Simulation summary

We ran r2SCAN+rVV10 on interstitial Au in mercury beryllium selenide (Hg3BeSe4) (space group I-42m, No. 121) and found that its volume that one added Au atom takes up is 31.5 Å³ and its change of the cell's net moment with one Au atom added is 0.00 μB.